{"compound": "RhCu", "space_group": "Pmma", "system": "uniaxial strain ∥ [010]: +2.4%", "method": "DFT-PBE", "volume [Å³/atom]": 13}